First-principles data

formula & case & functional & remark & Zr 3d5/2 binding energy (referenced to the vacuum level of the adsorbate-free surface, calibrated to one measured line) [eV] \\
\hline
clean monoclinic ZrO$_2$(-111) slab & surface Zr atom (bonded to 6 O, and to N of the adsorbate; 0.8 Å below the adsorbate-free surface's top heavy atom; one of 2 alike) beside intact adsorbed Hf(NEtMe)4, coverage 0.75 per nm² & HSE06 ΔSCF on r2SCAN+rVV10 geometries & its lab check passed, but had no case like this; its calibration, in a metal, may not carry over; less sure for a transition metal in a compound & 186.46 \\
hydroxylated α-cristobalite SiO$_2$(101) (single silanols, 4.9 OH/nm²) & Zr atom (bonded to 4 I, and to O of the surface) of intact adsorbed ZrI4, coverage 0.61 per nm² & HSE06 ΔSCF on r2SCAN+rVV10 geometries & its lab check passed, but had no case like this; its calibration, in a metal, may not carry over; less sure for a transition metal in a compound & 187.45 \\
pristine (0001) facet of α-phase Al$_2$O$_3$ & Zr atom (bonded to 4 N, and to 3 O of the surface) of intact adsorbed Zr(NMe2)4, coverage 0.73 per nm² & r2SCAN ΔSCF on r2SCAN+rVV10 geometries & its lab check passed, but had no case like this; its calibration, in a metal, may not carry over; less sure for a transition metal in a compound & 186.98 \\